First-principles data

Within r²SCAN, substitutional Cu on Si sites at the Σ11 (113)[1-10] symmetric tilt grain boundary of fluorite-type NiSi₂ (substituting on the most open Si site, one solute atom per 0.72 nm²) (remark: not checked against measurements) is found to have a segregation energy from substitutional solution in the NiSi₂ bulk (negative when the solute is bound) of 0.45 eV.
Si substituting for Ni at the coincidence interface of Si-terminated NiSi2(111) with Ti-terminated TiN(111) (one antisite atom per 0.88 nm², matched at 7:12 surface cells, rotated by 10.9°, TiN strained by -2.8% and -2.8%) was studied in r²SCAN (remark: not checked against measurements; an idealized interface, with no sites tried inside the TiN), where its solute binding energy at the most stable site relative to a substitutional site in bulk NiSi₂, negative if bound equals -0.94 eV.